Sr2FeReO6 (I4/m): calculated and measured properties

Net moment. Calculations give 0.3 μB/atom with r2SCAN meta-GGA. In the lab it is 0.27 μB (saturation moment per atom, double perovskite, 4.2 K).